Compound, Symmetry, Case, Method, Remark, Result, expt.
4H-SiC, P63mc, "interstitial N, net spin 1 μB at charge +2 and 0 μB at charge +1", HISS, this method missed its lab check, (2+/+) charge transition level above the VBM 0.25 eV; (2+/+) charge transition level below the CBM 3.43 eV, -
vacancy of Mo in free-standing monolayer MoS2 (2H) under 2% biaxial compression, -, -, dielectric-dependent range-separated hybrid r²SCAN, such values missed their lab check, (-/2-) charge transition level above the VBM 2.57 eV; (-/2-) charge transition level below the CBM 0.45 eV; vacuum-aligned ε(-1/-2) -4.01 eV, -
Si₂CN₄, Aea2, As interstitial defect, G₀W₀@r²SCAN + r²SCAN relaxation energies, a lower state may be missing; the host's gap may be too narrow; not converged with the cell's size; not checked against measurements, (+/0) charge transition level above the VBM 2.84 eV; (0/-) charge transition level above the VBM 3.55 eV, -
bromellite (BeO), -, Ru interstitial defect, DD-RSH-CAM, a lower state may be missing; less sure for a partly filled d or f shell; the host's gap may be too wide; this method missed its lab check, (3+/2+) charge transition level above the VBM 2.93 eV; (3+/2+) charge transition level below the CBM 8.74 eV; (2+/+) charge transition level above the VBM 6.67 eV; (2+/+) charge transition level below the CBM 5.01 eV; (+/0) charge transition level above the VBM 7.54 eV; (+/0) charge transition level below the CBM 4.13 eV, -
quartz (SiO₂), P3₂21, "silicon–oxygen divacancy (v_Si–v_O), overall spin moment 0 μB when the defect charge is +2, 1 μB when it is +1, metastable arrangement when it is +1", HSE06, one charge is never the lowest (negative U); an unsure charge correction, (2+/+) charge transition level above the VBM 3.54 eV; (2+/+) charge transition level below the CBM 4.28 eV, -
AlAs, -, La atom occupying an Al lattice site, r²SCAN with HSE06 band edges + a polaron self-interaction correction, less sure for a partly filled d or f shell; may be too deep, (+/0) charge transition level above the VBM 0.38 eV; (+/0) charge transition level below the CBM 1.71 eV, -
substrate-free 1L-InSe with one adsorbed Au atom, -, -, dielectric-dependent range-separated hybrid r²SCAN, such values missed their lab check, (+/0) charge transition level above the VBM 1.75 eV; (+/0) charge transition level below the CBM 1.43 eV; vacuum-aligned ε(+1/0) -5.20 eV; (0/-) charge transition level above the VBM 2.47 eV; (0/-) charge transition level below the CBM 0.71 eV; vacuum-aligned ε(0/-1) -4.47 eV, -
corundum (Al₂O₃), -, C interstitial defect, HSE06, a lower state may be missing; the host's gap may be too narrow; this method missed its lab check, (4+/2+) charge transition level above the VBM 3.32 eV; (4+/2+) charge transition level below the CBM 4.79 eV; (2+/0) charge transition level above the VBM 4.62 eV; (2+/0) charge transition level below the CBM 3.49 eV; (0/-) charge transition level above the VBM 4.87 eV; (0/-) charge transition level below the CBM 3.24 eV, -
yttrium aluminum garnet (Al₅Y₃O₁₂), -, W atom occupying an Y lattice site, r²SCAN with HSE06 band edges, "spin-orbit coupling matters here, and is left out; less sure for a partly filled d or f shell; an unsure finite-size correction; the host's gap may be too narrow", (3+/2+) charge transition level above the VBM 1.59 eV; (3+/2+) charge transition level below the CBM 4.67 eV, -
tetragonal BaTiO3, P4mm, Mo on Ti's site, HSE06, the perfect host is probably unstable at 0 K; less sure for a partly filled d or f shell; the host's gap is unsure, (2+/+) charge transition level above the VBM 2.38 eV; (2+/+) charge transition level below the CBM 0.99 eV; (+/-) charge transition level above the VBM 2.67 eV; (+/-) charge transition level below the CBM 0.69 eV; (-/3-) charge transition level above the VBM 2.96 eV; (-/3-) charge transition level below the CBM 0.40 eV, -
ferroelectric NbLiO₃, -, Ni interstitial defect, r²SCAN with HSE06 band edges, a lower state may be missing; less sure for a partly filled d or f shell; a charge may not be stable; the host's gap is unsure, (2+/+) charge transition level above the VBM 4.11 eV; (2+/+) charge transition level below the CBM 0.92 eV; (+/0) charge transition level above the VBM 4.11 eV; (+/0) charge transition level below the CBM 0.92 eV, -
2H-WS₂, -, Pd atom occupying a W lattice site, G₀W₀@r²SCAN + r²SCAN+rVV10 relaxation energies, less sure for a partly filled d or f shell; a charge may not be stable; a doubtful quasiparticle; not converged with the cell's size; not checked against measurements, (+/0) charge transition level above the VBM 0.05 eV; (-/2-) charge transition level above the VBM 1.54 eV, -
single Y atom adsorbed on a suspended 2H-MoSe₂ monolayer, -, -, rev-vdW-DF2, the same atoms are lower as another defect; such values missed their lab check, (+/0) charge transition level above the VBM 0.83 eV; (+/0) charge transition level below the CBM 0.66 eV; vacuum-aligned ε(+1/0) -4.70 eV; (0/-) charge transition level above the VBM 1.70 eV; (0/-) charge transition level below the CBM -0.21 eV; vacuum-aligned ε(0/-1) -3.83 eV, -
diamond-cubic Ge, Fd-3m, Cu on Ge's site, r²SCAN with HSE06 band edges + a hydrogenic model with r²SCAN's band mass, "an unsure finite-size correction; spin-orbit coupling matters here, and is left out; less sure for a partly filled d or f shell; this method missed its lab check", (0/-) charge transition level above the VBM 0.01 eV; (0/-) charge transition level below the CBM 0.75 eV, "Ge (Fd-3m): defect level above the valence band 0.04 eV (for Cu, acceptor), defect level below the conduction band 0.26 eV (for Cu, acceptor)"
adsorbed Se atom (Se_ad) on free-standing monolayer 1T-ZrSe₂, -, -, r²SCAN+rVV10+SOC, one charge is never the lowest in HSE06 (negative U); such values missed their lab check, (0/-) charge transition level above the VBM 1.21 eV; (0/-) charge transition level below the CBM -0.52 eV; vacuum-aligned ε(0/-1) -4.62 eV; (-/2-) charge transition level above the VBM 0.51 eV; (-/2-) charge transition level below the CBM 0.18 eV; vacuum-aligned ε(-1/-2) -5.32 eV, -
interstitial Ru in amorphous In₂O₃, -, mean over the most stable site of each cell, r²SCAN+rVV10 on r²SCAN geometries, not checked against measurements; a learned potential made the glass; charge or spin leaves the guest in some cells; inside a band, (0/-) charge transition level above the VBM 2.66 eV, -
"single Al interstitial in amorphous SiOₓ, x = 1.5", -, mean over the most stable site of each cell, r²SCAN, not checked against measurements; the glass is a bond-switching model; inside a band, (3+/+) charge transition level above the VBM -0.39 eV, -
In3AlAs4, P-43m, "Sb on In's site, an ordered alloy", G₀W₀@r²SCAN + r²SCAN+rVV10 relaxation energies, "spin-orbit coupling matters here, and is left out; not converged with the cell's size; not checked against measurements", (2+/+) charge transition level above the VBM 0.74 eV; (+/0) charge transition level above the VBM 1.05 eV, -
"ZrNCl (β form, freestanding monolayer) with C in place of one Cl atom", -, -, dielectric-dependent range-separated hybrid r²SCAN, such values missed their lab check, (2+/+) charge transition level above the VBM 1.19 eV; (2+/+) charge transition level below the CBM 2.69 eV; vacuum-aligned ε(+2/+1) -6.78 eV; (+/0) charge transition level above the VBM 2.50 eV; (+/0) charge transition level below the CBM 1.38 eV; vacuum-aligned ε(+1/0) -5.47 eV, -
monoclinic HfO₂, P2₁/c, "N interstitial defect, overall spin moment 0 μB when the defect charge is +1, 1 μB when it is 0, metastable arrangement when it is 0", HISS, depends on the cell's size; this method missed its lab check, (+/0) charge transition level above the VBM 6.32 eV; (+/0) charge transition level below the CBM 0.25 eV, -
bixbyite In₂O₃, Ia3̄, "Ru atom occupying an In lattice site, lattice site of multiplicity 8 and Wyckoff letter a, bonded to 6 O, bond lengths averaging 2.18 Å", r²SCAN with HSE06 band edges, less sure for a partly filled d or f shell; the host's gap may be too narrow, (2+/+) charge transition level above the VBM 1.68 eV; (2+/+) charge transition level below the CBM 0.92 eV, -
N_O defect in a-In-Ga-Zn-O with a cation ratio of In:Ga:Zn = 5:1:6, -, "on a fourfold-coordinated O site with Zn (2.02, 2.03 Å) and In (2.17, 2.19 Å) neighbors in the defect-free host", HSE06, "a learned potential made the glass; not checked against measurements, and a related check on crystals missed; one site in one model", (+/-) charge transition level above the VBM 1.75 eV, -
"oxygen interstitial (O_i) in low-density amorphous InGaZnO₄, density 4.75 g/cc", -, "site forming a peroxide in charge state 0, one O bonded to Ga (1.91 Å) and Zn (2.03 Å), the other to Ga (1.89 Å) and Zn (2.20 Å)", HSE06 (relaxed in HSE06), "a learned potential made the glass; not checked against measurements, and a related check on crystals missed; one site in one model", (0/2-) charge transition level above the VBM 1.75 eV, -
substitutional defect As_Te in an unsupported 2H-MoTe₂ sheet one monolayer thick, -, -, r²SCAN+rVV10, such values missed their lab check, (+/0) charge transition level above the VBM -0.25 eV; (+/0) charge transition level below the CBM 1.42 eV; vacuum-aligned ε(+1/0) -5.32 eV; (0/-) charge transition level above the VBM 0.34 eV; (0/-) charge transition level below the CBM 0.83 eV; vacuum-aligned ε(0/-1) -4.74 eV, -
W-site Nb in free-standing WSi₂N₄ single layer, -, -, HSE06, such values missed their lab check, (0/-) charge transition level above the VBM 0.53 eV; (0/-) charge transition level below the CBM 2.11 eV; vacuum-aligned ε(0/-1) -4.95 eV, -
m-ZrO₂, -, N interstitial defect, DD-RSH-CAM, a lower state may be missing; the guest may have taken a host atom's site; this method missed its lab check, (-/3-) charge transition level above the VBM 4.54 eV; (-/3-) charge transition level below the CBM 1.75 eV, -
zinc-blende Ge₀.₅Si₀.₅, -, Ni interstitial defect, HSE06, a lower state may be missing; less sure for a partly filled d or f shell; a charge may not be stable; this method missed its lab check, (+/0) charge transition level above the VBM 0.06 eV; (+/0) charge transition level below the CBM 1.03 eV, -
Se_ad on free-standing puckered single-layer SnSe, -, -, r²SCAN+rVV10, the carrier is lower when delocalised; one charge is never the lowest in HSE06 (negative U); such values missed their lab check, (2+/+) charge transition level above the VBM -0.23 eV; (2+/+) charge transition level below the CBM 1.62 eV; vacuum-aligned ε(+2/+1) -4.88 eV; (+/0) charge transition level above the VBM -0.35 eV; (+/0) charge transition level below the CBM 1.74 eV; vacuum-aligned ε(+1/0) -5.00 eV, -
interstitial O in amorphous In-Ga-Zn oxide (In:Ga:Zn = 10:1:1), -, "at a site where it rests at charge 0 as a peroxide ion, with O bonded to In at 2.28 Å, In at 2.28 Å, and O bonded to Ga at 1.92 Å, In at 2.23 Å, In at 2.60 Å", r²SCAN, "a learned potential made the glass; not checked against measurements, and a related check on crystals missed; one site in one model; includes a lasting rearrangement of the glass", (0/2-) charge transition level above the VBM 0.57 eV, -
AlN, -, "Hf atom occupying an Al lattice site, minimum-energy configuration at every charge state", r²SCAN, not checked against measurements, "(+/0) charge transition level above the VBM 4.32 eV; d(ET − EV)/dp, +1/0 level 10 meV/GPa; shift per unit pressure of the (+1/0) trap depth measured from the conduction band edge, EC − ET 32 meV/GPa", -
c-BN, -, C atom occupying a B lattice site, HSE06, the host's gap may be too narrow; this method missed its lab check, (+/-) charge transition level above the VBM 5.15 eV; (+/-) charge transition level below the CBM 0.64 eV, -
intra-sublayer S divacancy in free-standing 1T-phase monolayer PtS₂, -, -, rev-vdW-DF2, such values missed their lab check, (+/0) charge transition level above the VBM 0.21 eV; (+/0) charge transition level below the CBM 1.55 eV; vacuum-aligned ε(+1/0) -6.36 eV; (0/-) charge transition level above the VBM 1.73 eV; (0/-) charge transition level below the CBM 0.03 eV; vacuum-aligned ε(0/-1) -4.84 eV, -